With r2SCAN+rVV10, we obtain for P4/nmm LaOBr(001) on P4/nmm TmOI(001), fit 2 a work of separation of 0.178 J/m^2, a d_min (film–substrate) of 3.86 Å and an interface dipole potential step ΔV of -0.0254 eV.
Calculations on ZnGa2GeP4 [P-42m, #111] with r2SCAN meta-GGA yield a density of 4.15 g/cm³, an energy relative to competing phases of 16 meV/atom and an E_coh of 3.46 eV/atom.
With r2SCAN+rVV10, we obtain for RbAlF4(100) grown on ThSiO4(110) a work of separation of 1.13 J/m^2, a d_min (film–substrate) of 1.82 Å and an interface dipole potential step ΔV of -0.956 eV.
With r2SCAN+rVV10, we obtain for Fm-3m Al(100) on Fm-3m CaSe(100) (remark: this method failed a lab check: work of separation) a work of separation of 0.559 J/m^2.
With r2SCAN meta-GGA, we obtain for Zn2Mn3Cr4SbSe3S5 [P31m, #157] (remark: the magnetic order is undecided) a magnetic moment of 1.67 Bohr magnetons per atom.
Calculations on HfNF [R-3m, #166] with r2SCAN meta-GGA yield a magnetic moment of 0.00 Bohr magnetons per atom.
With r2SCAN+rVV10 with HSE06 band edges, we obtain for cubic SrZrO3(100) on cubic C(100) a valence-band offset (film minus the substrate) of -0.407 eV and a conduction-band offset (film minus the substrate) of -0.863 eV.
Calculations on I-42d SiO2(001) on I4/mcm Ba3SiO5(001), fit 3 with r2SCAN+rVV10 with HSE06 band edges yield a valence-band offset (film minus the substrate) of -3.94 eV and a conduction-band offset (film minus the substrate) of -1.06 eV.
With r2SCAN+rVV10, we obtain for NaF(100) grown on Ba3SiO5(001) a work of separation of 0.350 J/m^2, a d_min (film–substrate) of 2.29 Å and an interface dipole potential step ΔV of 0.317 eV.
Calculations on FeCo(110) grown on SnF4(001) with r2SCAN+rVV10 yield a d_min (film–substrate) of 1.99 Å and an interface dipole potential step ΔV of -2.38 eV.
With r2SCAN+rVV10, we obtain for Ta2C(0001) grown on 4H SiC(0001)A a d_min (film–substrate) of 2.31 Å and an interface dipole potential step ΔV of 1.26 eV.
With r2SCAN+rVV10, we obtain for MnSe2 in bilayer form a layer-breathing force constant per unit area (Kz) of 49.1 GPa/nm, an interfacial shear stiffness of 15.0 GPa/nm and an interlayer gap between outermost atomic planes of 3.11 Å.
Calculations on the Ga0.4375In0.5625As/Al0.6875In0.3125As interface, strained to In0.375Al0.625As (001) with HSE06+SOC yield a conduction-band offset (second layer minus the first layer) of 0.813 eV, a valence-band offset (first layer minus the second layer) of 0.396 eV, a computed band gap Eg of the first layer of 0.625 eV and a computed band gap Eg of the second layer of 1.83 eV.
With r2SCAN+rVV10, we obtain for CuInSe2(101) grown on RbNdO2(10-14) a work of separation of 0.496 J/m^2, a d_min (film–substrate) of 2.05 Å and an interface dipole potential step ΔV of 1.69 eV.
With r2SCAN+rVV10 with HSE06 band edges, we obtain for Fm-3m NaI(100) on P63/mmc MnTe(10-10) a valence-band offset (film minus the substrate) of -0.938 eV and a conduction-band offset (film minus the substrate) of 2.47 eV.
Calculations on hexagonal Co(0001) grown on Lu(10-10) with r2SCAN+rVV10 yield a work of separation of 3.59 J/m^2, a d_min (film–substrate) of 2.53 Å and a Φ(film) − Φ(substrate) of 1.43 eV.
Calculations on RbF(100) grown on BaTe3(001) with r2SCAN+rVV10 yield a work of separation of 0.157 J/m^2, a d_min (film–substrate) of 3.16 Å and an interface dipole potential step ΔV of -0.443 eV.
With r2SCAN+rVV10, we obtain for SrF2(111) grown on Bi2S3(100), fit 2 a work of separation of 0.309 J/m^2, a d_min (film–substrate) of 2.62 Å and an interface dipole potential step ΔV of -0.519 eV.
Calculations on R-3m LiPb(11-20) on P63/mmc BN(0001) with r2SCAN+rVV10 yield a d_min (film–substrate) of 3.63 Å and an interface dipole potential step ΔV of 0.414 eV.
Calculations on fcc Co(111) grown on hexagonal BN(0001), fit 2 with r2SCAN+rVV10 yield a d_min (film–substrate) of 3.11 Å and an interface dipole potential step ΔV of 1.28 eV.
With r2SCAN+rVV10, we obtain for Sb2S3(100) grown on LaSF(001) a work of separation of 0.257 J/m^2, a d_min (film–substrate) of 3.00 Å and an interface dipole potential step ΔV of -0.448 eV.
With r2SCAN+rVV10, we obtain for hexagonal BN(0001) grown on CuAlS2(101) a work of separation of 0.261 J/m^2, a d_min (film–substrate) of 3.13 Å and an interface dipole potential step ΔV of -0.253 eV.
Calculations on a V(110) coating on La2SiO5(100) with r2SCAN+rVV10 with HSE06 band edges yield a Schottky barrier to the conduction band of 1.64 eV.
With r2SCAN+rVV10 with HSE06 band edges, we obtain for Fm-3m CsF(110) on R-3m RbErS2(10-14), fit 2 (remark: 4f levels left out) a valence-band offset (film minus the substrate) of -3.55 eV and a conduction-band offset (film minus the substrate) of 0.637 eV.